When a (100)-oriented ordered InTe₀.₅S₀.₅ surface (Pmn2₁, no. 31) (film 4.3 angstroms in thickness) is calculated with HSEsol, the calculated lowest direct band-gap energy E_dir is 1.921 eV.
When a sheet of AsSbI6 (R3) (1 layer) is calculated with HSE06@PBE, the calculated lowest direct band-gap energy E_dir is 2.781 eV.